Calculated properties

LuNiAl2 (Cmcm), (001) surface, 16.9 Å film / r2SCAN meta-GGA / mean nearest-neighbor separation 2.495 Å / film thickness measured between the outermost atomic centers 16.05 Å / shortest interatomic contact 2.387 Å
La3PdGe3 (100) (Imm2), 10.6 Å slab / r2SCAN meta-GGA / mean nearest-neighbor separation 2.768 Å / film thickness measured between the outermost atomic centers 8.601 Å / shortest interatomic contact 2.423 Å
Ba2PrSbO6 (R-3), (10-10) surface, 3.5 Å film / DFT (PBEsol) / mean nearest-neighbor separation 2.072 Å / film thickness measured between the outermost atomic centers 3.390 Å / shortest interatomic contact 1.911 Å
HfAg (001) (P4/nmm), 19.6 Å slab / r2SCAN meta-GGA / mean nearest-neighbor separation 2.865 Å / film thickness measured between the outermost atomic centers 17.69 Å / shortest interatomic contact 2.836 Å
MgLaCu (10-10) (P-62m), 6.6 Å slab / r2SCAN meta-GGA / mean nearest-neighbor separation 2.855 Å / film thickness measured between the outermost atomic centers 5.312 Å / shortest interatomic contact 2.648 Å
CaSb (11-20) (R3m), 9.7 Å slab / r2SCAN meta-GGA / mean nearest-neighbor separation 3.034 Å / film thickness measured between the outermost atomic centers 7.745 Å / shortest interatomic contact 2.939 Å
Y4RuNi3 (P4/mmm), (110) surface, 4.7 Å film / r2SCAN meta-GGA / mean nearest-neighbor separation 2.624 Å / film thickness measured between the outermost atomic centers 2.597 Å / shortest interatomic contact 2.597 Å
Hg2STe (110) (I-42d), 6.6 Å slab / r2SCAN meta-GGA / mean nearest-neighbor separation 2.580 Å / film thickness measured between the outermost atomic centers 5.162 Å / shortest interatomic contact 2.482 Å
Rh2ZnSn4 (10-11) (R-3m), 3.7 Å slab / r2SCAN meta-GGA / mean nearest-neighbor separation 2.621 Å / film thickness measured between the outermost atomic centers 1.810 Å / shortest interatomic contact 2.605 Å
Mn3Cu4Ge2, (10-10)-oriented slab, approximately 12 Å thick, indexed in the ordered unit cell, with Au on the outermost Cu sites / DFT (PBEsol) / mean nearest-neighbor separation 2.470 Å / thickness between the outermost atoms 10.22 Å / shortest interatomic distance between a substituted site and the remainder of the film 2.550 Å
K2Po (Fm-3m), (111) surface, 9.6 Å film / HSE06 hybrid DFT / mean nearest-neighbor separation 3.606 Å / film thickness measured between the outermost atomic centers 7.078 Å / shortest interatomic contact 3.590 Å
MoPd3 (11-20) (R-3m), 8.2 Å slab / r2SCAN meta-GGA / mean nearest-neighbor separation 2.629 Å / film thickness measured between the outermost atomic centers 6.840 Å / shortest interatomic contact 2.463 Å